Compound  Space group  Case  Functional  Remark  Result
Ni3Al  Pm-3m  interstitial P, under 1 bar of P2, if no compound forms  r²SCAN  not checked against measurements; run without spin, though r2SCAN would give the crystal moments; beyond the dilute limit, so only a formal value  log10 of the solubility in P atoms per host atom (100 °C) 0.9
platinum  Fm-3m  interstitial P atom (P_i), at 1 bar P2, assuming no compound formation  PBEsol on rescaled r2SCAN geometries  not checked against measurements; run without spin, though r2SCAN would give the crystal moments; beyond the dilute limit, so only a formal value  log10 of the solubility in P atoms per host atom (100 °C) -1.9
titanium disilicide  Fddd  interstitial P atom (P_i), P_Si plus the kicked-out Si atom, p_PH3 = p_H2 = 1 bar, competing compounds not considered  r²SCAN  not checked against measurements; the lowest interstitial has a host atom off its site, which may take a high barrier to reach; in the undisturbed crystal it would dissolve less, bind to vacancies more strongly and perhaps move faster  log10 of the solubility in P atoms per host atom (100 °C) -24.9; log10 of the solubility in P atoms per host atom (400 °C) -13.1; log10 of the solubility in P atoms per host atom (800 °C) -7.5
tungsten  Pm-3n  interstitial P atom (P_i), in equilibrium with PH3 and H2 at 1 bar each, compound phases excluded  r2SCAN+rVV10 on rescaled r2SCAN geometries  not checked against measurements  log10 of the solubility in P atoms per host atom (100 °C) -51.0; log10 of the solubility in P atoms per host atom (400 °C) -28.1; log10 of the solubility in P atoms per host atom (800 °C) -17.4
trimolybdenum silicide  Pm-3n  interstitial P atom (P_i), in equilibrium with PH3 and H2 at 1 bar each, compound phases excluded  PBEsol on rescaled r2SCAN geometries  not checked against measurements  log10 of the solubility in P atoms per host atom (100 °C) -67.6; log10 of the solubility in P atoms per host atom (400 °C) -36.8; log10 of the solubility in P atoms per host atom (800 °C) -22.4
tantalum nitride  P-6m2  interstitial P atom (P_i), P_N plus the kicked-out N atom, p_PH3 = p_H2 = 1 bar, competing compounds not considered  PBEsol on rescaled r2SCAN geometries  not checked against measurements; the small cell strains the interstitial, raising its energy  log10 of the solubility in P atoms per host atom (100 °C) -94.6; log10 of the solubility in P atoms per host atom (400 °C) -52.1; log10 of the solubility in P atoms per host atom (800 °C) -32.3